Simulation summary

r²SCAN+rVV10 predicts that Sn2SbAsTe2 [P3m1] has a formation energy of -0.16 eV/atom. r²SCAN with independent particles and HSE06's gap gives ZnSn3O4 [Fm-3m] a spread of the onset of absorption between polarisations of 0.00 eV, an electronic permittivity by independent particles of 6.40, a limiting solar efficiency of a film 500 nm thick of 13.5 % and an absorption coefficient at 589 nm of 1.74 per μm.